DFT results

GGA-PBEsol run on NiAgAl₂ in Fm3̄m, No. 225 finished: formation enthalpy = -0.29 eV atom⁻¹
LDA run on W₃N in P6₃22, No. 182 finished: formation enthalpy = -0.26 eV atom⁻¹